Sc8Ti13C19 in No. 147, (11-21) slab
functional: r2SCAN meta-GGA
specific surface energy: 1.94 J/m2

Zr3Sn in No. 221, (111) slab
functional: r2SCAN meta-GGA
specific surface energy: 1.45 J/m2